First-principles data

At the DFT (LDA) level, rhombohedral WTaN [R$\bar{3}$m] (superlattice with a 4 + 4 repeat) shows a formation energy of -0.7 eV/atom.

According to MACE-MPA-0+D3(BJ) (machine-learned potential), CeHfO4 [P4/mmm] (1 + 1 superlattice) has a formation energy of -3.7 eV/atom.

At the DFT-PBE level, rhombohedral Zr$_{3}$Hf$_{3}$C$_{2}$N$_{2}$ [R$\bar{3}$] (superlattice with a 2 + 2 repeat) shows a formation energy of -1.2 eV/atom.

According to DFT-PBEsol, tetragonal Zn$_{2}$Mn$_{6}$CN [P4/mmm] (remark: doubtful: it includes the strain energy of another functional's geometry) has a formation energy of -0.1 eV/atom.

According to DFT-PBEsol, cristobalite-like boron orthophosphate has a formation energy of -2.4 eV/atom.

According to PET-OMat-S (machine-learned potential), tetragonal Bi$_{2}$Pt$_{2}$GdLa [P$\bar{4}$m2] (superlattice with a 1 + 1 repeat) has a formation energy of -1.0 eV/atom.

According to MACE-MPA-0 (machine-learned potential), tetragonal Ni$_{4}$GaGeAl$_{2}$ [P4/mmm] (superlattice with a 1 + 1 repeat) (remark: doubtful: it relaxed to a cell whose proportions differ from the given one's by over 8%) has a formation energy of -0.4 eV/atom.

According to revPBE, rhombohedral B$_{2}$PSb [R3m] (remark: doubtful: it includes the strain energy of another functional's geometry) has a formation energy of 0.1 eV/atom.

At the PET-OMat-S+D3(BJ) (machine-learned potential) level, ordered SnTe0.25Se0.25S1.5 [C2, #5] (2/2 superlattice) (remark: doubtful: it relaxed to a cell whose proportions differ from the given one's by over 8%) shows a formation energy of -0.4 eV/atom.

According to DFT (LDA), orthorhombic WSiGe [Cmmm] (superlattice with a 1 + 1 repeat) has a formation energy of -0.2 eV/atom.

At the PET-OMat-S (machine-learned potential) level, trigonal CuRu$_{2}$ [P$\bar{3}$m1] shows a formation energy of 0.2 eV/atom.

According to DFT-PBEsol, trigonal Zn$_{2}$Co$_{2}$O$_{2}$TeSe [P3m1] (superlattice with a 1 + 1 repeat) has a formation energy of -0.3 eV/atom.

According to PET-OMat-S (machine-learned potential), monoclinic Ga$_{3}$SbPAs [Pm] (superlattice with a 2 + 2 repeat) has a formation energy of -0.3 eV/atom.

According to revPBE, trigonal AlGa$_{2}$As$_{3}$ [P3m1] (remark: doubtful: it includes the strain energy of another functional's geometry) has a formation energy of -0.4 eV/atom.

At the DFT-r2SCAN level, orthorhombic SnSr$_{6}$GeO$_{2}$ [Pmma] (superlattice with a 2 + 2 repeat) shows a formation energy of -1.6 eV/atom.

At the DFT (LDA) level, monoclinic PbSnP$_{2}$ [P2/m] (superlattice with a 1 + 1 repeat) (remark: doubtful: it includes the strain energy of another functional's geometry) shows a formation energy of 0.1 eV/atom.

At the PBE+D3 level, rhombohedral InGaSbBi [R3m] (superlattice with a 4 + 4 repeat) (remark: doubtful: it includes the strain energy of another functional's geometry) shows a formation energy of 0.0 eV/atom.

At the DFT-PBEsol level, monoclinic Ni$_{2}$Pt$_{2}$GeSi$_{3}$ [Pm] shows a formation energy of -0.6 eV/atom.

According to rSCAN, Ga3AlP2SbAs [Cm] (1 + 1 superlattice) (remark: doubtful: it includes the strain energy of another functional's geometry) has a formation energy of -0.4 eV/atom.

At the DFT (LDA) level, monoclinic AlGa$_{3}$N$_{2}$SbP [Pm] (superlattice with a 2 + 2 repeat) shows a formation energy of -0.4 eV/atom.

At the DFT-PBE level, Na4SiGeO6 [Cm] (1 + 1 superlattice) (remark: doubtful: it includes the strain energy of another functional's geometry) shows a formation energy of -2.0 eV/atom.

At the DFT-PBE level, orthorhombic TiNbGe$_{2}$ [Pmmm] (remark: doubtful: it includes the strain energy of another functional's geometry) shows a formation energy of -0.3 eV/atom.

At the TPSS level, Ta2TiCN2 [Pm] (remark: doubtful: it includes the strain energy of another functional's geometry) shows a formation energy of -0.9 eV/atom.

According to DFT-PBE, ZrTiGe2 [Pmma] (remark: doubtful: it includes the strain energy of another functional's geometry) has a formation energy of -0.5 eV/atom.